Simulation summary

crystal, symmetry, functional, remark, magnetic moment [μB per atom]
KBa3MgTa3N8, P21/c, r2SCAN, -, 0.00
monoclinic AlBeZnPN4, #14, r2SCAN, -, 0.00
tetragonal Cu4Te2SCl, #121, r2SCAN, -, 0.00
orthorhombic RuSc4Cl6, #55, r2SCAN+rVV10, -, 0.00
orthorhombic indium arsenate, #63, r2SCAN, -, 0.00
cubic MgBaCs2H6, #225, r2SCAN, -, 0.00
monoclinic mercury selenide, #6, r2SCAN+rVV10, -, 0.00
BiAlO3, Cmc21, r2SCAN, -, 0.00
triclinic Mo4Cd3Sr5Ba4O24, #2, r2SCAN, -, 0.00
cubic platinum dioxide, #205, r2SCAN, -, 0.00
orthorhombic Ti4Cu3LaO12, #71, HSE06, -, 0.10
monoclinic Ni8LaP2, #12, r2SCAN, -, 0.00
tetragonal Pt2Ru5Zr4Hf2, #83, r2SCAN, the magnetic order is undecided, 0.00
tetragonal W7Ca8TeO32, #81, r2SCAN, -, 0.00
hexagonal WBeN2, #186, HSE06, -, 0.00
orthorhombic Pb3PtNi, #62, r2SCAN, -, 0.00